| compound | space group | system | measured | method | remark | result |
|---|---|---|---|---|---|---|
| Ga2Zn2YSr | P-3m1, No. 164 | - | - | r²SCAN | - | length of lattice vector a 4.463 Å; lattice parameter c 7.767 Å |
| MoFeLiO4Cl | P21/m, No. 11 | - | - | r²SCAN | - | length of lattice vector a 5.057 Å; b-axis lattice constant 6.838 Å; lattice parameter c 7.026 Å |
| InZnLa | P63mc, No. 186 | - | - | r²SCAN | - | length of lattice vector a 4.774 Å; lattice parameter c 7.842 Å |
| AgPdSrGe2 | I-4m2, No. 119 | Zn incorporated on the Pd sublattice, 1 in 5 | - | r²SCAN | - | length of lattice vector a 4.446 Å; lattice parameter c 10.43 Å; doped-site bond distance d_avg, averaged over the 4 nearest neighbours 2.646 Å; relative change in volume per atom 0.290 % |
| HgTl2GeBr6 | R3, No. 146 | - | - | PBEsol | - | length of lattice vector a 7.640 Å; lattice parameter c 18.85 Å |
| Mo6Ti2CN3 | C2, No. 5 | - | - | r²SCAN | - | length of lattice vector a 6.007 Å; b-axis lattice constant 7.942 Å; lattice parameter c 6.032 Å |
| Ni2PdFeN | P4/mmm, No. 123 | Al incorporated on the Fe sublattice, 1 in 6 | - | PBEsol | - | length of lattice vector a 3.744 Å; lattice parameter c 3.827 Å; doped-site bond distance d_avg, averaged over the 2 nearest neighbours 2.035 Å; relative change in volume per atom 0.500 % |
| 1T-VSe2 | P-3m1, No. 164 | Sn incorporated on the vanadium sublattice, 1 in 9 | - | r²SCAN+D3(BJ) | not the ground state; doubtful | length of lattice vector a 3.428 Å; lattice parameter c 6.022 Å; doped-site bond distance d_avg, averaged over the 6 nearest neighbours 2.645 Å; relative change in volume per atom 0.439 % |
| AlAu2Ti | Fm-3m, No. 225 | - | - | r²SCAN | - | length of lattice vector a 6.412 Å; calculated density 11.81 g/cm³; mean nearest-neighbor separation 2.776 Å; closest atom–atom distance 2.776 Å |
| RuMo3 | Pm-3n, No. 223 | Cu incorporated on the Ru sublattice, 1 in 8 | - | r²SCAN | - | length of lattice vector a 4.949 Å; doped-site bond distance d_avg, averaged over the 12 nearest neighbours 2.740 Å; relative change in volume per atom -0.515 % |
| VPdAg | C2/c | - | - | PBEsol | - | length of lattice vector a 4.759 Å; b-axis lattice constant 8.209 Å; lattice parameter c 4.744 Å; calculated density 10.12 g/cm³; mean nearest-neighbor separation 2.683 Å; average distance d_avg from Ag to the 12 nearest atoms 2.743 Å |
| alpha-MoB2 | P6/mmm, No. 191 | - | a = 3.05 Å (AlB2 (C32) type, boron-deficient, near 70 at.% B, X-ray diffraction) | r²SCAN | - | length of lattice vector a 3.016 Å; lattice parameter c 3.327 Å |